formula & symmetry & case & functional & remark & result \\
\hline
ZnTe (zinc telluride) & - & zinc-site antimony, q = +1, defect density 1×10²⁰ cm⁻³, without phonon-carrier scattering & PBEsol (partly with r²SCAN force constants) + T-matrix and Boltzmann transport & the same calculation in r2SCAN missed its lab check on dopants that give free carriers; the defect's scattering is probably a little low; from a small supercell, whose images affect the defect strongly & average rate of phonon scattering by defects at 0.5 THz 1.3 ns⁻¹; average rate of phonon scattering by defects at 1 THz 170 ns⁻¹; average rate of phonon scattering by defects at 1.5 THz 53 ns⁻¹; average rate of phonon scattering by defects at 2 THz 39 ns⁻¹ \\
a single Os adatom on bare α-Al2O3(0001) & - & - & r²SCAN+rVV10 & this method missed its lab check on metal adatoms & E$_b$ of the adatom relative to the free atom (negative = bound) -2.155 eV \\
CH$_3$CH(CH$_3$)NCHCH$_3$ on Al-terminated Ni$_2$Al$_3$(10$\bar{1}$1) & - & - & rev-vdW-DF2 & this method missed its lab check on binding energies & ΔG of adsorption at 200 °C and a pressure of 10 Pa, harmonic adsorbate model -0.79 eV; ΔG of adsorption at 300 °C and a pressure of 10 Pa, harmonic adsorbate model -0.50 eV; ΔG of adsorption at 400 °C and a pressure of 10 Pa, harmonic adsorbate model -0.20 eV \\
amorphous Ga2O3 & - & O atom (bonded to 4 Ga at 1.92 to 2.09 Å), defect-free, quenched sample 5 & DFT (r2SCAN) & such values missed their lab check; a learned potential made the glass & C_Q (e²qQ/h) of ¹⁷O -1.33 MHz; electric field gradient asymmetry parameter 0.67 \\
tetragonal (P42/nmc) HfO2 with Ga on 9.38% of the cation sites and V on 9.38% of the cation sites & - & stress-free, one quasi-random Hf26Ga3V3O64 cell & DFT-PBEsol & the same calculation in r2SCAN+rVV10 missed its lab check; the tetragonal cell is distorted, and is tetragonal only on average & energy difference from the polar Pca2_1 phase, E − E(Pca2_1) -27.9 meV per formula unit \\
RuAl & Pm-3m & adsorbed atomic C on the (110) surface, unreconstructed, with the step along [1-11], on the vicinal (5 4 -1) surface with terraces 10.9 Å wide, one C per 10.3 Å of step, with C at the step, bonded to 1 Ru of the step's edge, 1 Ru of the terrace, 1 Ru of the step's foot and 1 Al of the step's foot & RPBE on rescaled PBEsol geometries & not checked against measurements & energy relative to the most stable terrace site -0.57 eV \\
bare Co(0001) & - & As atom (bonded to 3 H, and to Co of the surface) of intact adsorbed AsH3, coverage 1.19 per nm² & r²SCAN ΔSCF on r²SCAN+rVV10 geometries & its lab check passed, but had no case like this; its calibration, in a metal, may not carry over; at best metastable, as a reacted form is lower & E$_B$(As 3d5/2) (E$_F$ = 0, calibrated to one experimental line) 42.44 eV \\
Ta$_2$N (ditantalum nitride) & P$\bar{3}$m1 & - & RPBE on rescaled r²SCAN geometries & not checked against measurements & bulk ballistic conductance per unit area along [1$\bar{2}$10] at 300 K 0.679 ×10¹⁵ S/m² \\
the reaction SiH2I2* → SiH2I* + I* on Si-terminated tetragonal MoSi2(112) precovered with 5.6 I per nm² & - & 1.24 nm² cell & rev-vdW-DF2 & this method missed its lab check on clean surfaces' barriers; the barrier may be far too high, as the path may not begin at the reactant's lowest pose; the surface itself rearranges; the layer rearranges into a higher form than its reference, and a lower one may exist; the search may have missed a lower arrangement of the layer & E$_{TS}$ relative to the gas-phase reactant 0.76 eV \\
interstitial H in amorphous In-Si oxide (In:Si = 14:1) & - & mean over sites & HISS & a learned potential made the glass; not checked against measurements & (+1/-1) CTL below the CBM (hydridic H only at charge -1) -1.07 eV \\
α-cristobalite SiO2(101) with 4.9 NH2 per nm² & - & etch step (*O)SiF3 + Cl2(g) → *OCl + SiClF3(g) (Cl2 breaking the last Si-O back bond; once the site has reacted with 2 HF), 1.63 nm² cell & r²SCAN+rVV10 & the surface is metastable, as it has a lower form; charges from the smooth valence density & Bader charge on the reacting Si in the TS 3.21 e; Bader charge on the reacting O in the TS -1.13 e \\
AlN (aluminum nitride) & - & nitrogen-site sulfur paired with aluminum-site silicon, charge +1, spin 1/2, about Cs symmetry, nucleus: Al with 4 N at 1.89 to 1.93 Å, 3.28 Å from the atom with the most spin & r²SCAN on HSE06 geometries & - & Voronoi spin population of the atom 0.017 electrons \\